Calculated properties

Cu₃In₂CmO₆ [C2/m, no. 12] by r2SCAN+U → calculated bandgap 1.3 eV
Tm15H4O15F11 [P3m1] by HSE06 (remark: 4f levels left out) → calculated bandgap 5.4 eV
tetragonal In₂S₃ by HSE06 → calculated bandgap 1.9 eV; vs expt.: band gap 2.1 eV (β, indirect)
Cs₆K₄Pd₃Pt₂C₁₀ [C2/m, no. 12] by HSE06 → calculated bandgap 2.0 eV